Computed values

We ran CCSD(T)//ωB97X-D3(BJ) on the reaction CuCl(NH3)(g) + e⁻ → Cu(NH3)⁻(g) + Cl(g) (remark: not checked against measurements) and found that its thermochemical reaction threshold ΔE(0 K) is 4.62 eV.
We ran RPBE//rev-vdW-DF2 on an adlayer of atomic F on Mo/Si-terminated tetragonal MoSi2(110) (1.25 nm² cell) (remark: not checked against measurements) and found that its E_form per adsorbate (mean, 0.8 nm⁻², F2(g) reference) is -3.50 eV, its E_form per adsorbate (mean, 2.4 nm⁻², F2(g) reference) is -3.46 eV, its E_form per adsorbate (mean, 5.6 nm⁻², F2(g) reference) is -3.31 eV, its E_form per adsorbate (mean, 8.0 nm⁻², F2(g) reference) is -3.25 eV and its E_form per adsorbate (mean, 15.2 nm⁻², F2(g) reference) is -2.86 eV.
We ran ωB97X-D3(BJ) on gaseous MnOCl2⁺ (quintet, rearranged, cation of: dichlorooxomanganese) and found that its zero point energy (ZPE) is 0.142 eV.
We ran RPBE//rev-vdW-DF2 on HBr* on Br-precovered Mo(110), 3.6 Br nm⁻² (1.12 nm² cell) (remark: the same calculation in rev-vdW-DF2 missed its lab check on clean surfaces) and found that its energy of adsorption (negative = exothermic) is 0.13 eV and its shift in adsorption energy vs. the clean surface (positive if weaker) is 0.08 eV.
We ran r2SCAN+rVV10 on a polar o-phase (Pca21) ZrO2 (111) film with 5 layers of metal ions and vacuum on both sides (polar axis c, with 1 × (Cl⁻ added on the positive face and H⁺ added on the negative face) per 46 Å² cell) (remark: not checked against measurements) and found that its specific surface energy (mean of both faces, relative to the crystal and free HCl at 0 K) is 1.10 J/m², its formation energy relative to monoclinic P21/c bulk and gas-phase HCl at 0 K is 348.4 meV per cation, its polymorph energy of the bulk from which the slab was cut, measured from the monoclinic (P21/c) bulk is 34.8 meV per cation and its reaction energy relative to the bare film per pair of charges added to the surfaces, with uptake of HCl (negative if favorable) is -2.803 eV.
When the gas-phase dissociation Te(OH)(OMe)⁺ → Te(OMe) + OH⁺ is calculated with ωB97M-V//ωB97X-D3(BJ) (remark: not checked against measurements), the reaction energy for dissociation at 0 K is 7.67 eV.
We ran scalar-relativistic r2SCAN on an isolated system of one neutral selenium atom and one neutral tantalum atom (lowest electronic state found, spin-unrestricted) and found that its total spin squared ⟨S²⟩ at an interatomic distance of 0.8 Å is 0.75, its total spin squared ⟨S²⟩ at an interatomic distance of 0.9 Å is 0.75, its total spin squared ⟨S²⟩ at an interatomic distance of 1 Å is 0.75, its total spin squared ⟨S²⟩ at an interatomic distance of 1.1 Å is 0.83, its total spin squared ⟨S²⟩ at an interatomic distance of 1.2 Å is 3.77 and its total spin squared ⟨S²⟩ at an interatomic distance of 1.3 Å is 3.77.
We ran rev-vdW-DF2 on atomic Co adsorbed on Co/Si-terminated CoSi(100) precovered with 12.8 Si per nm² (1.56 nm² cell) (remark: this method missed its lab check on clean surfaces; the surface itself rearranges; the layer rearranges into a higher form than its reference, and a lower one may exist; the clean surface's cell may differ in width) and found that its shift in adsorption energy vs. the clean surface (positive if weaker) is -1.37 eV.
When an In atom (bonded to 6 O; 2.37 Å from the defect) at an O vacancy (charge 0; the missing O was bonded to 1 In, 1 Ga and 2 Zn; nearest metals Zn at 1.7 Å, Zn at 1.7 Å, Ga at 1.7 Å, In at 2.4 Å and In at 3.4 Å) in a-InGaZnO4 model prepared by cooling at 270 K/ps is calculated with LAK on r2SCAN geometries (remark: such values missed their lab check, which had only other elements; a learned potential made the glass; includes a lasting rearrangement of the glass), the ¹¹⁵In NQCC (C_Q) is -250 MHz.
We ran RPBE//rev-vdW-DF2 on scission of surface-bound CH3N(CH2)CH2CH2N(CH3)CH3 into surface-bound CH3N(CH3)CH2CH2NCH3 and CH2 on the Ni/Si termination of NiSi(111) and found that its transition-state energy relative to the adsorbed reactant is 0.74 eV.
When a (001) superlattice of rock-salt MgO and BeO (2 and 2 cation planes in turn, stress-free, space group P4/nmm, pseudocubic axes a ≤ b) is calculated with PBEsol on r2SCAN+rVV10 geometries (remark: this method missed its lab check; the rock-salt cell is probably only metastable; the structure is a saddle, not a minimum), the electronic contribution to the permittivity along a is 3.54, the bb component of the electronic dielectric tensor is 3.54 and the optical-frequency dielectric constant for E ∥ c is 3.35.
When a C atom (in CF; bonded to F, and to 3 Ru of the surface) of reacted CF2 (split into CF (on Ru) and F (on Ru)) on Ru(0001), with a quarter layer of O in hcp hollows (2×2) (coverage 0.99 per nm²) is calculated with r2SCAN on r2SCAN+rVV10 geometries (remark: other products may be lower), the ground-state q_Bader(C) is 0.28 e, the Q_Bader of C (final state, incl. core-hole charge) is -0.24 e and the Bader electrons gained by the adsorbate upon core-hole creation (overestimates the charge transfer) is 1.24.
When tetragonal (P42/nmc) Hf0.5Zr0.5O2 with Y on 6.25% of the cation sites, Sc on 6.25% of the cation sites and compensating vacancies on 3.12% of the O sites (stress-free, one quasi-random Hf14Zr14Y2Sc2O62 cell) is calculated with HSE06 (remark: not checked against measurements; the tetragonal cell is distorted, and is tetragonal only on average), the calculated band-gap energy (counting any defect levels) is 5.71 eV.
We ran rev-vdW-DF2 on the CH3CCH2–TiSi2(131) adsorption system (Strukturbericht C54 substrate, Si/Ti termination, Miller indices in the a < b < c setting) and found that its q_Bader(ads) is -1.61 e, its work-function difference between the surface with and without the adsorbate, one adsorbate per 1.11 nm² is -0.33 eV and its highest unscaled harmonic adsorbate frequency ω_max is 2986 cm-1.
When the (012) twin boundary in monoclinic HfO2 is calculated with HSE06 (remark: not checked against measurements; a lower structure may exist; the cut leaves faces that lie above the crystal's plain ones; may depend on the cell's size; the boundary is a wide layer), the work of separation, W_sep is 2.36 J/m².
When the reaction PH3(g) → PH2* + H* (dissociative adsorption) at the two atoms of one dimer (bare Ge and bare Ge) on 2×1-reconstructed clean Ge(001) surface at −3.0% biaxial in-plane strain (2.41 nm² cell) is calculated with r2SCAN+rVV10, the ZPE contribution to the surface reaction barrier Ea, referenced to the adsorbed reactant is -0.11 eV, the ZPE contribution to the saddle-point energy relative to the separated reactants is -0.02 eV, the ΔZPE_ads before reaction is 0.08 eV and the ZPE correction to the reaction energy, separated reactants → product is 0.04 eV.